Formula  Space group  Case  Functional  Surface energy [J/m²]
Co1 Fe1  #38  (010)-oriented surface, 4.0 Å thick film  EAM (force field)  1.8